According to DFT-r2SCAN, BaMg2Ag2 (space group I4/mmm) has an interband ε2 (0.5 eV) of 78, an interband ε2 (0.75 eV) of 50, an interband ε2 (1 eV) of 33, an interband ε2 (1.25 eV) of 23, an interband ε2 (1.5 eV) of 18 and an interband ε2 (2 eV) of 9.7. At the DFT-r2SCAN level, Hf4CuZn (space group P4/mmm) shows a volume of 19.0 Å³ per atom.